Calculated properties

Crystal, Space group, Case, Functional, 1D u_rms(Li) at 298 K (r2SCAN) [Å]
LiLuO2, "Pnma, orthorhombic", element: Li, "r2SCAN, harmonic", 0.110